First-principles data

| compound | system | theory | remark | isotropic ⁵³Cr hyperfine coupling constant [MHz] | axial part (A∥ − A_iso)/2 of the ⁵³Cr hyperfine tensor [MHz] |
|---|---|---|---|---|---|
| diamond cubic Si | Au–Cr defect pair (Au_Si–Cr_i), charge 0, spin 3/2, about C3v symmetry, nucleus: Cr with 9 Si at 2.51 to 2.75 Å and 1 Au at 2.61 Å, part of the defect and with the most spin | PBEsol on HSE06 geometries | transition-metal guests' couplings missed their lab check; may be spin-contaminated; sensitive to the k-mesh; the orbital term is left out, and may be large | 4.99 | 2.23 |